Simulation summary

Formula	Space group	System	Method	Distance from calcium to the furthest atom in its first coordination sphere [Å]	ε_zz (z normal to the (001) plane) [%]
Ca2Ga2O5	Ima2	+1% biaxial strain in the (001) plane	r²SCAN	2.563	-0.688